Sn2Ge3Si3 (Cm)
functional: PET-MAD-S 1.6 (machine-learned potential)
bulk modulus B: 63 GPa

Li₂AgBr₃ (C2/m)
functional: DFT-PBE
mean atomic volume: 22.6 Å3/atom